{"formula": "monoclinic HfO2", "sg": "P21/c", "case": "vanadium (V, which isn't a vacancy) on Hf's site, net spin 1 μB at charge 0 and 2 μB at charge -1", "xc": "HSE06", "remark": "such values missed their lab check", "PL band width W(0 K) for electron capture by the 0 state [eV]": 0.61}
{"formula": "InGaZnO₄ (IGZO)", "sg": "P2/m", "case": "Li-on-Zn substitution neighboring an In-site vacancy, cation-ordered structure, In site coordinated by 6 O, average distance 2.19 Å, total magnetic moment 2 μB for q = -2 and 1 μB for q = -3", "xc": "DD-r2SCAN", "remark": "one charge is never the lowest (negative U); the pair isn't bound at some charges; such values missed their lab check", "PL band width W(0 K) for electron capture by the -2 state [eV]": 0.52, "PL FWHM (0 K, hole capture, initial charge -3) [eV]": 0.48}
{"formula": "β-silicon nitride", "case": "P-on-Si substitution neighboring H in an interstitial position, spin-polarized, total moment 0 μB at charge state 0 and 1 μB at charge state -1", "xc": "DD-r2SCAN", "remark": "it has rearranged away from the named sites; one charge is never the lowest (negative U); such values missed their lab check", "PL FWHM (0 K, hole capture, initial charge -1) [eV]": 0.63}
{"formula": "quartz (silica)", "sg": "P3₂21", "case": "N in an interstitial position, spin-polarized, total moment 1 μB at charge state 0 and 0 μB at charge state -1", "xc": "DD-r2SCAN", "remark": "such values missed their lab check", "PL band width W(0 K) for electron capture by the 0 state [eV]": 0.55, "PL FWHM (0 K, hole capture, initial charge -1) [eV]": 0.63}
{"formula": "4H-SiC", "sg": "P63mc", "case": "B on Si's site next to a vacancy of Si, on the hexagonal site of Si and the hexagonal site of Si, net spin 3 μB at charge -2 and 2 μB at charge -3, in a metastable form at charge -3", "xc": "HSE06", "remark": "the spin is unsure; the pair isn't bound at some charges; such values missed their lab check", "PL FWHM (0 K, hole capture, initial charge -3) [eV]": 0.38}
{"formula": "wurtzite aluminum nitride", "sg": "P6₃mc", "case": "Al-site vacancy, spin-polarized, total moment 3 μB at charge state 0 and 2 μB at charge state -1", "xc": "HSE06", "remark": "such values missed their lab check", "PL FWHM (0 K, hole capture, initial charge -1) [eV]": 0.50}
{"formula": "zinc blende Si₀.₅Ge₀.₅", "case": "Ga-on-Si substitution neighboring a Si-site vacancy, ordered-alloy cell, N↑ − N↓ equivalent to 1 μB with defect charge 0 and 0 μB with defect charge -1", "xc": "DD-r2SCAN", "remark": "the same atoms are lower as another defect; the spin is unsure; may be a broken-symmetry spin state; such values missed their lab check", "PL band width W(0 K) for electron capture by the 0 state [eV]": 0.09, "PL FWHM (0 K, hole capture, initial charge -1) [eV]": 0.03}
{"formula": "m-zirconia", "case": "Zr-site vacancy, spin-polarized, total moment 1 μB at charge state -1 and 0 μB at charge state -2, not the lowest-energy structure but a metastable one at charge state -1", "xc": "DD-r2SCAN", "remark": "one charge is never the lowest (negative U); the host also self-traps holes; such values missed their lab check", "PL FWHM (0 K, hole capture, initial charge -2) [eV]": 0.55}
{"formula": "beta-gallium oxide", "case": "N in an interstitial position, spin-polarized, total moment 0 μB at charge state +3 and 1 μB at charge state +2, not the lowest-energy structure but a metastable one at charge state +3", "xc": "HISS", "remark": "the same atoms are lower as another defect; such values missed their lab check", "PL band width W(0 K) for electron capture by the +3 state [eV]": 0.66}
{"formula": "diamond-cubic Ge", "sg": "Fd-3m", "case": "interstitial C, net spin 1 μB at charge +1 and 0 μB at charge 0", "xc": "r2SCAN", "remark": "the spin is unsure; such values missed their lab check", "PL band width W(0 K) for electron capture by the +1 state [eV]": 0.06}
{"formula": "wurtzite gallium nitride", "case": "antisite N on the Ga sublattice, spin-polarized, total moment 0 μB at charge state +2 and 1 μB at charge state +1, not the lowest-energy structure but a metastable one at charge state +1", "xc": "HISS", "remark": "a lower electronic state was found; such values missed their lab check", "PL band width W(0 K) for electron capture by the +2 state [eV]": 0.42}
{"formula": "silicon-I", "case": "Au in an interstitial position, spin-polarized, total moment 1 μB at charge state 0 and 0 μB at charge state -1, not the lowest-energy structure but a metastable one at charge state -1", "xc": "r2SCAN", "remark": "one charge is never the lowest (negative U); one charge would lose its carrier to a band; such values missed their lab check", "PL FWHM (0 K, hole capture, initial charge -1) [eV]": 0.04}